DFT results

Q: What does DFT-r2SCAN give for Y2WMoSi2C [Cm] (+2% uniaxial strain along [001])?
A: The density of states within about 0.2 eV of the Fermi level is 0.242 states/eV per atom, the energy relative to the unstrained cell is 3.596 meV/atom and the uniaxial stress, positive in tension is 3.297 GPa.

Task: estimate the DFT-HSE06 result for SrAg4Zn [#187] ((0001) biaxial strain, ε = +1%) (remark: doubtful).
Answer: density of states within about 0.2 eV of the Fermi level 0.390 states/eV per atom

Q: What does HSE03 give for CdHgS2 [#123]?
A: The density of states within about 0.2 eV of the Fermi level is 0.177 states/eV per atom and the mean Fermi velocity is 5.096 10⁵ m/s.

Q: What does DFT-PBEsol give for Y3Au2Cu3 [P-62m]?
A: The density of states within about 0.2 eV of the Fermi level is 0.786 states/eV per atom.

Q: What does DFT-PBEsol give for CoFe [#12]?
A: The density of states within about 0.2 eV of the Fermi level is 1.764 states/eV per atom, the mean Fermi velocity is 2.281 10⁵ m/s, the spin polarisation near the Fermi level is 19.96 % and the largest spin moment on one atom is 0.397 μB.
Measurements on Fe0.5Co0.5 (alloy) find an ordered moment of 2.9 μB (for Fe, neutron diffraction).

Q: What does SCAN give for Ti3TaIn2C2 [#156]?
A: The density of states within about 0.2 eV of the Fermi level is 0.355 states/eV per atom.

Q: What does HISS give for IrMn3Ag2 [#6]?
A: The density of states within about 0.2 eV of the Fermi level is 0.345 states/eV per atom, the spin polarisation near the Fermi level is -15.96 % and the largest spin moment on one atom is 4.459 μB.

Q: What does DFT (LDA) give for hcp Cr [#194]?
A: The density of states within about 0.2 eV of the Fermi level is 1.524 states/eV per atom, the mean Fermi velocity is 3.382 10⁵ m/s and the energy relative to the bcc structure is 419.8 meV/atom.

Task: estimate the DFT-PBEsol result for NiInSn [#99] (at 4 gigapascals) (remark: doubtful).
Answer: density of states within about 0.2 eV of the Fermi level 0.376 states/eV per atom

Q: What does DFT-HSE06 give for Ni2RhAl3 [#156]?
A: The density of states within about 0.2 eV of the Fermi level is 0.342 states/eV per atom.

Task: estimate the DFT (LDA) result for CeCu3B2 [#191].
Answer: density of states within about 0.2 eV of the Fermi level 1.107 states/eV per atom

Q: What does HSEsol+SOC give for CaAu4In2Sn [#166] (remark: doubtful: it relaxed to a cell whose proportions differ from the given one's by over 8%)?
A: The density of states within about 0.2 eV of the Fermi level is 0.311 states/eV per atom.

Q: What does DFT-PBEsol give for Sr2IrPt3In4 [#115]?
A: The density of states within about 0.2 eV of the Fermi level is 0.445 states/eV per atom.

Q: What does DFT-r2SCAN give for Hg3CdS2Se2 [#166] (fixed Pb3CdS2Se2 cell)?
A: The density of states within about 0.2 eV of the Fermi level is 0.530 states/eV per atom.

Task: estimate the TM result for Mo4V [#87].
Answer: density of states within about 0.2 eV of the Fermi level 0.513 states/eV per atom

Task: estimate the r2SCAN+rVV10 result for PtTaCl6 [#12].
Answer: density of states within about 0.2 eV of the Fermi level 0.386 states/eV per atom